DFT results

* 3C-SiC in F-43m, cubic, substitutional potassium on the silicon site, defect charge +1, spin moment 2 μB, concentration 1·10²⁰ cm⁻³, neglecting scattering by free electrons and holes: r2SCAN + T-matrix and Boltzmann transport (remark: this method missed its lab check on dopants that give free carriers; leaves out scattering by the defect's spin or reorientation; may not be converged in the phonon mesh) κL (300 K, defect mass perturbation only) 434 W/(m·K)
* alpha-Al2O3 in R-3c, rhombohedral, interstitial silicon atom, defects of charge +4, no scattering by free electrons or holes, mean over crystal directions: HSE06 (partly with r2SCAN force constants) + T-matrix and Boltzmann transport (remark: the same calculation in r2SCAN missed its lab check on dopants that give free carriers; the defect's scattering is probably a little low) κph (T = 300 K, n_def = 1 × 10¹⁷ cm⁻³) 37.3 W/(m·K), κL at 300 K with 1 × 10¹⁸ defects/cm³ 37.1 W/(m·K), κL at 300 K with 1 × 10¹⁹ defects/cm³ 35.5 W/(m·K), κph (T = 300 K, N_def = 1 × 10²⁰ cm⁻³) 26.8 W/(m·K), phonon thermal conductivity at 300 K and a defect density of 1 × 10²¹ cm⁻³ 13.5 W/(m·K)
* cubic diamond (C), interstitial magnesium atom, charge q = 0, n_def = 1×10²⁰ cm⁻³: r2SCAN + T-matrix and Boltzmann transport (remark: this method missed its lab check) κL (300 K, massless defect, IFC perturbation only) 524 W/(m·K)
* wurtzite AlN in P63mc, Cl on N's site, neutral, Cl relaxed off the site, 1e20 defects/cm³: HSE06 (partly with r2SCAN force constants) + T-matrix and Boltzmann transport (remark: the same calculation in r2SCAN missed its lab check; the change in the bonds probably reaches beyond the atoms calculated) 300 K lattice thermal conductivity k⊥c 86.6 W/(m·K), lattice thermal conductivity along the c axis at 300 K 99.3 W/(m·K)